Simulation summary

1. a-Ga-Zn-O (cation ratio Ga:Zn = 2:1), O atom (neighbours Ga at 1.82 Å (which has 4 O), Ga at 1.97 Å (5 O), Ga at 2.11 Å (5 O), Ga at 2.24 Å (5 O)), defect-free, melt-quenched sample 5, broadened by 1 eV, energy scale aligned to the experimental peak of ZnO: r2SCAN with a full core hole (remark: such values missed their lab check; a learned potential made the glass) E<sub>onset</sub> (O K-edge, σ = 0.25 Mb) 532.43 eV, O K-edge XAS centroid (528–548 eV) 538.94 eV, 1st peak energy in O K-XANES (of 4 peaks) 533.9 eV, absorption peak position E<sub>peak</sub> at the O K edge (peak 2 of 4) 535.5 eV, photon energy at the 3rd of 4 O K-edge absorption maxima 539.1 eV, X-ray absorption peak energy E<sub>p</sub> (O K edge, 4th of 4 peaks) 547.2 eV
2. Hf<sub>0.5</sub>Zr<sub>0.5</sub>O<sub>2</sub>:Si,Ce (6.25 and 6.25 cat%, respectively) in the monoclinic P21/c phase, fully relaxed Hf<sub>14</sub>Zr<sub>14</sub>Si<sub>2</sub>Ce<sub>2</sub>O<sub>64</sub> supercell, one special quasi-random structure: DFT (LDA) (remark: not checked against measurements; the monoclinic phase is strongly distorted) energy relative to the polar o-phase (Pca2_1) -31.8 meV per formula unit